{"formula": "tribarium silicate (Ba3SiO5)", "sg": "P-43m", "xc": "GGA-PBEsol", "remark": "without LO-TO splitting", "highest phonon wavenumber at q = 0 (without LO–TO splitting) [1/cm]": 841}
{"formula": "B8 magnesium telluride", "xc": "r²SCAN", "a [Å]": 4.208, "lattice parameter c [Å]": 6.865, "mass density [g/cm³]": 4.792, "avg. NN distance rNN [Å]": 2.975, "average distance between Mg and its 6 nearest neighbours [Å]": 2.975, "expt.": "MgTe (phase not stated): density = 3.86 g/cm³"}